Calculated properties

a single Sn adatom on W(211) by transition-state theory on RPBE with PBEsol's prefactor (remark: the same calculation in r2SCAN+rVV10 missed its lab check on barriers) => rate constant k$_{hop}$(25 °C) per path, easiest direction 1.5e+07 s⁻¹, rate constant k$_{hop}$(100 °C) per path, easiest direction 1.6e+08 s⁻¹, rate constant k$_{hop}$(250 °C) per path, easiest direction 2.3e+09 s⁻¹, rate constant k$_{hop}$(400 °C) per path, easiest direction 1e+10 s⁻¹